DFT results

crystal; space group; method; states at the Fermi level [per eV per atom]
intermetallic Zr2Zn3Ga3; Pmmm, orthorhombic; r2SCAN; 0.25
intermetallic SrAg9Zn2; I4_1/amd, tetragonal; r2SCAN; 0.27
TiNi2ZnAl4; I4/mmm; r2SCAN; 0.49
intermetallic Co5Zn3; Cmmm, orthorhombic; r2SCAN; 0.45